First-principles data

tetragonal Mn-Rh-In compound MnRh$_2$In (P4/mmm), +2% isotropic strain within the (001) plane by r²SCAN (remark: doubtful; without LO-TO splitting) → highest-frequency Γ mode without LO–TO splitting 241 cm-1
NiAgF4 (Cmmm) by PET-OMat-S (machine-learned potential) (remark: doubtful: it relaxed to a cell whose proportions differ from the given one's by over 8%; without LO-TO splitting) → highest-frequency Γ mode without LO–TO splitting 422 cm-1
CaLa5S8 (I-4) by HSE (remark: without LO-TO splitting) → highest-frequency Γ mode without LO–TO splitting 280 cm-1
Zr3NiGa2Al3 (P-62m) by SevenNet-l3i5 (machine-learned potential) (remark: without LO-TO splitting) → highest-frequency Γ mode without LO–TO splitting 306 cm-1
hexagonal AlAuB$_4$ (aluminum gold boride) (P6/mmm) by MACE-MPA-0 (machine-learned potential) (remark: without LO-TO splitting) → highest-frequency Γ mode without LO–TO splitting 577 cm-1
rhombohedral In$_2$SnI$_6$ (indium tin iodide) (R3) by SevenNet-0+D3(BJ) (machine-learned potential) (remark: without LO-TO splitting) → highest-frequency Γ mode without LO–TO splitting 172 cm-1
rhombohedral ZrTiSnS$_6$ (zirconium titanium tin sulfide) (R3) by PET-MAD-S 1.6+D3(BJ) (machine-learned potential) (remark: without LO-TO splitting) → highest-frequency Γ mode without LO–TO splitting 362 cm-1
orthorhombic Ta-Cu compound TaCu$_2$ (Immm) by PET-OMat-S (machine-learned potential) (remark: doubtful: it relaxed to a cell whose proportions differ from the given one's by over 8%; without LO-TO splitting) → highest-frequency Γ mode without LO–TO splitting 207 cm-1
triclinic C$_{14}$H$_{16}$N$_2$O$_6$ (P-1), 4 GPa by rVV10 (remark: doubtful: the cell isn't fully relaxed; without LO-TO splitting) → highest-frequency Γ mode without LO–TO splitting 3532 cm-1
Hg5ZnS2Te4 (P3m1) by SOGGA (remark: without LO-TO splitting) → highest-frequency Γ mode without LO–TO splitting 297 cm-1
triclinic C$_{16}$H$_{22}$O$_8$ (P-1) by PET-OMat-S+D3(BJ) (machine-learned potential) (remark: without LO-TO splitting) → highest-frequency Γ mode without LO–TO splitting 3088 cm-1
cubic Cd-Mn-Au compound CdMnAu$_2$ (Fm-3m) by GGA-PBEsol (remark: without LO-TO splitting) → highest-frequency Γ mode without LO–TO splitting 156 cm-1
cubic CH$_4$ (I-43m), 0.5 GPa by DFT-LDA (remark: without LO-TO splitting) → highest-frequency Γ mode without LO–TO splitting 3050 cm-1
monoclinic Zr-Co-Al-In compound Zr$_4$Co$_4$AlIn (C2/m) by MACE-MPA-0 (machine-learned potential) (remark: without LO-TO splitting) → highest-frequency Γ mode without LO–TO splitting 336 cm-1
cubic Ir-Ru compound IrRu$_7$ (Fm-3m) by MACE-MPA-0 (machine-learned potential) (remark: without LO-TO splitting) → highest-frequency Γ mode without LO–TO splitting 155 cm-1
cubic Y-Pb compound YPb$_3$ (Pm-3m) by PET-MAD-S 1.6 (machine-learned potential) (remark: without LO-TO splitting) → highest-frequency Γ mode without LO–TO splitting 114 cm-1